DFT results

Si(100)-(2×1):H,OH with one of each on every dimer and all OH along the same edge of the row, Al atom (in AlCl; bonded to Cl, and to 2 O of the surface) of the adsorbed product of the step O-H* + O-AlCl2* → (O)2AlCl* + HCl (earlier: AlCl3 monomer binds at O-H and loses Cl as HCl), coverage 0.85 × 10¹⁴ cm⁻² by HSE06 ΔSCF on r²SCAN+rVV10 geometries (remark: its lab check passed, but had no case like this; its calibration, in a metal, may not carry over; the product may have lower forms) → Al 2p3/2 XPS peak position on a binding-energy scale zeroed at the adsorbate-free surface's vacuum level and calibrated with one measured line 79.90 eV
bare Ru(0001) slab, bis(cyclopentadienyl)ruthenium adsorbed on a full inhibitor layer of 3-hexyne (bound by hexyne → C6H9* + ½ H2; 3.2 per nm²), 1.57 nm² supercell by rev-vdW-DF2//r²SCAN+rVV10 (remark: not checked against measurements) → adsorption energy of the intact molecule, negative when bound -0.57 eV
W on Ta's site in amorphous TaN, mean over sites by r2SCAN (remark: not checked against measurements; a learned potential made the glass; some hops don't start from their lowest state; sites were chosen for an easy hop of the host's atom) → jump barrier into an adjacent tantalum vacancy 1.44 eV
brookite TiO2 with 4 Al for Ti and 4 Ta for Ti in 8 formula units, lowest arrangement found, stress-free by HSE06 on r²SCAN+rVV10 geometries (remark: the same calculation in r2SCAN+rVV10 missed its lab check; these methods wrongly put other TiO2 phases below rutile; the brookite cell's phonons weren't tested) → E − E_rutile -34.2 meV per formula unit
α-cristobalite SiO2(101) with 4.9 single silanols per nm², etch step (*CH2)SiF2(CH3) + HF(g) → *CH3 + SiF3(CH3)(g) (HF breaking the last Si-C back bond), 1.63 nm² cell by r²SCAN+rVV10 → bond length d_C–H in the product for the bond formed in the reaction 1.09 Å
alpha-Al₂O₃ (R3̄c, rhombohedral), F_O defect, defects of charge +1 at 1 × 10²⁰ cm⁻³, no scattering by free electrons or holes by r²SCAN + T-matrix and Boltzmann transport (remark: this method missed its lab check on dopants that give free carriers) → average mass-only phonon-defect scattering rate at 2 THz 0.00084 ns⁻¹, average mass-only phonon-defect scattering rate at 3 THz 0.0043 ns⁻¹, average mass-only phonon-defect scattering rate at 4 THz 0.014 ns⁻¹, average mass-only phonon-defect scattering rate at 6 THz 0.080 ns⁻¹, average mass-only phonon-defect scattering rate at 8 THz 0.22 ns⁻¹, average mass-only phonon-defect scattering rate at 12 THz 5.8 ns⁻¹
the gas-phase reaction As(OMe)3 + H2O → As(OH)(OMe)2 + MeOH by r²SCAN-D4//PBE0-D3(BJ) (remark: not checked against measurements) → enthalpy of reaction at 298 K 0.0 kJ/mol
rock salt MgO, Ga_Mg defect, charge -1, atom: Ga with 6 O at 2.30 to 2.32 Å and 8 Mg at 2.96 to 2.97 Å, part of the defect by r2SCAN → ground-state q_Bader(Ga) 0.72 e
Ta (Im3̄m, cubic), isolated 1.15 nm thick (111) slab, 12-atomic-layer-thick film by r2SCAN (remark: magnetic here, unlike the bulk, perhaps spuriously; functionals differ widely on its moments) → electronic density of states at the Fermi energy, N(EF) 0.867 states/(eV atom)
low-density amorphous InGaZnO₄ (5.53 g/cm³), O atom (neighbours Ga at 1.81 Å (which has 4 O), Zn at 1.92 Å (4 O), In at 2.17 Å (4 O); 3.32 Å from the defect) at an O vacancy (charge 0; the missing O was bonded to 2 In and 1 Ga; nearest metals In at 1.5 Å, Ga at 1.7 Å, In at 2.5 Å, Zn at 3.2 Å and In at 3.5 Å) by r²SCAN ΔSCF (remark: not checked against measurements; a learned potential made the glass) → O 1s XPS binding energy shift vs. the mean over O atoms in the defect-free film 0.20 eV
unmodified molybdenum (110), ordered monolayer of the thiol C2H6S (R-SH → RS* + ½ H2, R = ethyl), 4.09 molecules/nm², 2 per cell by BEEF-vdW on rev-vdW-DF2 geometries (remark: not checked against measurements) → monolayer formation energy per molecule from the uncoated substrate and the vapor (negative values favorable) -2.25 eV, bare-surface work function Φ0 4.80 eV
gas-phase dissociative electron attachment e⁻ + Cu(acac)(CNMe) → Cu(acac)⁻ + CNMe, CNMe: methyl isocyanide, acac: acetylacetonato by r²SCAN-D4//ωB97X-D3(BJ) (remark: not checked against measurements) → thermochemical reaction threshold ΔE(0 K) 1.69 eV
ZnO (P6₃mc, hexagonal), Sc substituting for Zn at an IDB*-type inversion domain boundary on (101̄0), q = +1 by HSE06 on r²SCAN geometries (remark: not checked against measurements) → segregation energy at the site closest to the fault plane (negative = bound) 0.011 eV, segregation energy at the lowest-energy site near the fault (negative = bound) -0.063 eV
Cu₂O(100) slab with 5.6 bridge-bonded OH per nm² (native Cu oxide model), reaction O-H* + Hf(NO3)4 → O-Hf(NO3)3* + HNO3, 1.43 nm² supercell, gas pressure 10 Pa by transition-state theory on r²SCAN+rVV10 (remark: not checked against measurements) → Arrhenius-form activation energy for release of the gaseous product from the surface at 250 °C 0.59 eV, log10 of the frequency factor for desorption of the gaseous product in s⁻¹ at 250 °C 18.2, log10[k_des(product) (s⁻¹)] at 250 °C 12.5
gaseous CuF(NH2), name: amidofluorocopper by ωB97M-V//ωB97X-D3(BJ) → Cu 3d component of the MO emptied upon vertical ionization 65 %, Cu 4s component of the MO emptied upon vertical ionization 16 %, F 2p component of the MO emptied upon vertical ionization 13 %, r_rms of the orbital vacated on vertical ionisation 1.1 Å
dissociative electron attachment to gas-phase Ge(SiCl₃)Cl₃ yielding Cl⁻ and Ge(SiCl₃)Cl₂ by r²SCAN-D4//ωB97X-D3(BJ) (remark: not checked against measurements) → thermochemical reaction threshold ΔE(0 K) 0.18 eV
unsupported (101) nanosheet comprising 4 cationic layers of orthorhombic Pca21-HfO₂, polar axis [001], no adsorbates by PBEsol on r²SCAN+rVV10 geometries (remark: not checked against measurements; includes the effect of the field from its faces' net charge) → surface excess energy per unit area relative to the parent crystal, averaged over both sides 1.808 J/m², total energy relative to the bulk m-phase (P21/c) 1086.7 meV per cation
amorphous SiOCN with 11 at.% H (Si₄₀O₄₀N₁₈C₁₀H₁₄ model), reaction Si-O + HF → Si-F + H-O of one molecule with one Si-O bond, arithmetic mean across 3 typical bonds by rev-vdW-DF2 on r²SCAN+rVV10 geometries (remark: the same calculation in r2SCAN+rVV10 missed its lab check on reaction energies; the glass is a bond-switching model; at some sites the attacked bond doesn't fully break) → reaction energy relative to the gas-phase molecule and the pristine glass (negative = exothermic) 0.55 eV
an adlayer of atomic I on W(110), 1.14 nm² cell by rev-vdW-DF2 → Φ(θ = 6.1 nm⁻²) 4.14 eV, mean net charge per adsorbate from Bader analysis, coverage 6.1 per nm² -0.36 e, Φ(θ = 7.0 nm⁻²) 4.10 eV, mean net charge per adsorbate from Bader analysis, coverage 7.0 per nm² -0.36 e, Φ(θ = 7.9 nm⁻²) 4.21 eV, mean net charge per adsorbate from Bader analysis, coverage 7.9 per nm² -0.34 e
tetragonal (P42/nmc) HfO2 with Y on 12.5% of the cation sites and compensating vacancies on 3.12% of the O sites, with the dopants filling adjacent cation planes in turn, normal to the polar phase's c axis, stress-free, Hf28Y4O62 cell by LDA (remark: the same calculation in r2SCAN+rVV10 missed its lab check; the tetragonal cell is distorted, and is tetragonal only on average) → one third of the trace of the static dielectric tensor at fixed strain 32.0, lowest eigenvalue of the clamped static dielectric tensor 25.9, intermediate principal clamped static permittivity ε^S 30.2, greatest principal value of the static relative permittivity tensor at zero strain change 39.9
beta-Si₃N₄ (P6₃/m, hexagonal), Cr_Si defect, charge 0, spin 1, about Cs symmetry, nucleus: N with 2 Si at 1.71 to 1.72 Å and 1 Cr at 1.84 Å, 1.84 Å from the atom with the most spin, mean of 2 alike by r²SCAN on HSE06 geometries → ¹⁴N nuclear quadrupole coupling constant -1.61 MHz, Voronoi spin population of the atom 0.032 electrons
first activated complex in the rupture of the Si–O linkage of Si(OSiH₃)F₂-OSiH₃ (cluster representing SiO₂) by H2O with the participation of HF in the aqueous phase, 3 further explicit waters, etchant at 1 mol/L, associative path; at this point: Si-O forms by ωB97M-V/SMD//B3LYP-D4 → Wiberg index of the scissile Si–O bond to the leaving group 0.74, partial charge on the central Si from IAO population analysis 2.01 e, leaving O atom charge (IAO) -1.02 e, Si-O WBO (bond being formed) 0.20
clean GaN(101̄0), surface Ga atom (bonded to 3 N, and to O of the adsorbate; level with the adsorbate-free surface's top heavy atom) beside intact adsorbed EtOH, coverage 1.01 × 10¹⁴ cm⁻² by r²SCAN on r²SCAN+rVV10 geometries (remark: at best metastable, as a reacted form is lower) → ground-state partial charge on Ga from Bader analysis 1.65 e, q_Bader(Ga) with the core hole (hole charge included) 1.98 e
amorphous-phase Si₄O₅N₂, reaction Si-O + HF → Si-F + H-O of one molecule with one Si-O bond, cleavage of one 1.65 Å bond chosen for a low-lying product, between an attacked Si bonded to 2 O and 2 N and a leaving O bridging 2 Si at an angle of 91° by transition-state theory on r²SCAN+rVV10 (remark: not checked against measurements; a learned potential made the glass; the attacked bond doesn't fully break; no tunnelling or back reaction) → decadic logarithm of the kinetic prefactor in s⁻¹ with the zero-point vibrational term at 900 °C 12.8
isolated system of one neutral copper atom and one neutral strontium atom, lowest-energy state found, classical scattering from the repulsive branch, as a function of c.m. collision energy by scalar-relativistic LDA (remark: not checked against measurements) → transport cross section at 100 eV 3.82 Å², transport cross section at 300 eV 2.40 Å², transport cross section at 1000 eV 1.36 Å², transport cross section at 3000 eV 0.715 Å²
amorphous oxide with a metal composition of In:Ga:Zn = 1:2:1, O atom (neighbours Ga at 1.85 Å (which has 3 O), Ga at 1.91 Å (4 O), Ga at 2.04 Å (5 O); 2.05 Å from the defect) at an O vacancy holding one H (charge 0; as H on metal; the missing O was bonded to 2 Ga and 1 Zn; nearest metals Ga at 1.6 Å, Zn at 2.1 Å, Ga at 2.3 Å, Ga at 3.1 Å and Zn at 3.1 Å) by HSE06 on r²SCAN geometries (remark: not checked against measurements; a learned potential made the glass; this form is never the stable one in HSE06) → oxygen-17 isotropic hyperfine coupling (HFC) -34.8 MHz, ¹⁷O hyperfine principal value (smallest in magnitude) -26.0 MHz, intermediate-magnitude principal component of the oxygen-17 hyperfine interaction -26.6 MHz, largest-magnitude principal value of the ¹⁷O hyperfine tensor -51.9 MHz
reactant-side complex (gas-phase addition, MoO₂Cl₂ + NH₃ → Mo(NH₂O)(OH)Cl₂), 2S+1 = 1 by r²SCAN-D4//ωB97X-D3(BJ) (remark: not checked against measurements) → relative enthalpy at 298 K (vs. separated reactants) -67.8 kJ/mol
product complex of the gas-phase silylation Ir(EtCp)(chd) + SiH4 → Ir(SiH3)(chd) + EtCpH, singlet; EtCpH: 1-ethylcyclopentadiene, chd: 1,3-cyclohexadiene by ωB97X-D3(BJ) → r(Ir–C) of the scissile bond 2.15 Å, Mayer bond order of the Ir–C bond broken in the reaction 2.12, r(H–Si) of the scissile bond 2.58 Å, Mayer bond order of the H–Si bond broken in the reaction 0.00, d(Ir–Si) for the bond formed by the reaction 2.38 Å, Mayer bond order of the Ir–Si bond formed in the reaction 0.85
Co(acac)3 adsorbed on Si-terminated CoSi2(111), acac: acetylacetonate by rev-vdW-DF2 → change in zero-point vibrational energy (ZPVE) upon adsorption -0.02 eV, net QTAIM charge on the adsorbate -1.07 e, adsorption-induced work function shift Δφ for a surface area of 1.49 nm² per adsorbate -1.56 eV, maximum harmonic vibrational wavenumber of the adsorbate 3118 cm-1
an isolated pair of neutral Na and Ge atoms, lowest electronic state found, classical scattering by the repulsive part of the potential, by centre-of-mass energy by scalar-relativistic r²SCAN (remark: not checked against measurements) → transport cross section at 100 eV 2.86 Å², transport cross section at 300 eV 1.70 Å², transport cross section at 1000 eV 0.817 Å², transport cross section at 3000 eV 0.372 Å²
single Ir adatom on a pseudomorphic Cu bilayer on Ir(111) by transition-state theory on r²SCAN+rVV10 (remark: not checked against measurements; the adatom is metastable, as it's lower once it enters or rearranges the surface; it's partly embedded in the top layer; the program warned about an electronic state; the added element's arrangement is assumed; the prefactor is assumed, and may be tenfold off; only a scale, as the barrier is under 3 kT) → surface exchange rate per path for the adatom at 25 °C 1.8e+12 s⁻¹, surface exchange rate per path for the adatom at 100 °C 2.9e+12 s⁻¹, surface exchange rate per path for the adatom at 250 °C 5.4e+12 s⁻¹, surface exchange rate per path for the adatom at 400 °C 8.1e+12 s⁻¹
amorphous In-Ga-Zn oxide (In:Ga:Zn = 5:1:6), O atom (bonded to 2 In and 2 Zn at 1.95 to 2.40 Å), defect-free, quenched sample 1 by LAK on r²SCAN geometries (remark: such values missed their lab check; a learned potential made the glass) → ¹⁷O quadrupolar coupling constant C_Q 3.92 MHz